Au (#225), osmium replacing gold at the intrinsic stacking fault on the (111) plane; DFT-r2SCAN; magnetic moment of Os at the site nearest the fault plane: 1.09 Bohr magnetons; μ(Os) far from the fault: 1.11 Bohr magnetons